DFT results

Compound & Case & Theory & Remark & Isotropic ²⁷Al hyperfine coupling a [MHz] & Axial ²⁷Al hyperfine coupling b (A∥ = a + 2b) [MHz] \\
\hline
corundum (Al2O3) & Ga-on-Al substitution adjacent to a C-on-Al substitution (Ga_{Al}–C_{Al}), charge +3, spin 1, about C1 symmetry, nucleus: Al with 6 O at 1.83 to 2.00 Å, 3.26 Å from the atom with the most spin & DD-PBE0 on HSE06 geometries & the isotropic part lacks core polarization & -15.4 & 0.67 \\
AlN & W-on-Al substitution (W_{Al}), charge +2, spin 1/2, about Cs symmetry, nucleus: Al with 4 N at 1.86 to 1.94 Å, 3.08 Å from the atom with the most spin & HSE06 & the isotropic part lacks core polarization & 39.3 & 2.29 \\